polar orthorhombic (Pca21) HfO2 with Ti on 6.25% of the cation sites ((001) film at +2% biaxial strain, one quasi-random Hf30Ti2O64 cell, single domain, axis 1 the long one and 3 along the polarization as counted from fluorite) was studied in r²SCAN+rVV10 (remark: not checked against measurements), where its elastic stiffness coefficient c44 (Voigt notation) equals 88 GPa, its elastic stiffness coefficient c55 (Voigt notation) equals 64 GPa and its elastic stiffness coefficient c66 (Voigt notation) equals 108 GPa.

Within HSE06, polar orthorhombic (Pca21) Hf0.5Zr0.5O2 with La on 3.12% of the cation sites and F on 1.56% of the anion sites (stress-free, one quasi-random Zr16Hf15LaO63F cell, single domain, axis 1 the long one and 3 along the polarization as counted from fluorite) (remark: not checked against measurements) is found to have an elastic stiffness coefficient c44 (Voigt notation) of 92 GPa, an elastic stiffness coefficient c55 (Voigt notation) of 81 GPa and an elastic stiffness coefficient c66 (Voigt notation) of 121 GPa.

ZrO2:Ti (Pca2₁, Ti on 6.25% of cation sites) (biaxially strained (+1%) (111) film, one Zr30Ti2O64 special quasi-random supercell, monodomain state, direction 1 the long axis and direction 3 the polar axis, with P measured from fluorite) was studied in r2SCAN (remark: not checked against measurements), where its elastic stiffness coefficient c44 (Voigt notation) equals 79 GPa, its elastic stiffness coefficient c55 (Voigt notation) equals 60 GPa and its elastic stiffness coefficient c66 (Voigt notation) equals 102 GPa.

the polar Pca2₁ phase of ZrO2 with 12.5 cat.% V and N on 6.25% of anion sites (mechanically free, single Zr28V4O60N4 SQS, monodomain, long axis as 1, polarization as 3, sign of P taken from the fluorite reference) was studied in PBEsol (remark: not checked against measurements; a more distorted form of the stress-free polar phase is lower), where its elastic stiffness coefficient c44 (Voigt notation) equals 66 GPa, its elastic stiffness coefficient c55 (Voigt notation) equals 39 GPa and its elastic stiffness coefficient c66 (Voigt notation) equals 78 GPa.